We ran rev-vdW-DF2 on I in place of one Ni atom 4.3 Å below the Al-terminated NiAl(100) surface and found that its height of I above the clean surface's top atoms is -3.94 Å, its displacement of I from the lattice site is 0.37 Å, its distance from I to the nearest Ni is 2.56 Å, its distance from I to the nearest Al is 2.79 Å, its Bader charge of I is -1.00 e and its largest displacement of a host atom is 0.65 Å.